splitting of chemisorbed MoOCl3 into adsorbed MoCl3 and an oxygen adatom on Si-terminated Mo5Si3(110) was studied in rev-vdW-DF2 (remark: the barrier may be far too high, as the path may not begin at the reactant's lowest pose), where its stretched Mo-O bond length in the TS geometry (bond breaking) equals 2.36 Å, its TS imaginary mode frequency with a frozen slab (absolute value) equals 103 1/cm, its net Bader charge of the adsorbate at the transition state equals -2.24 e and its ΔZPE‡ (forward) equals -0.03 eV.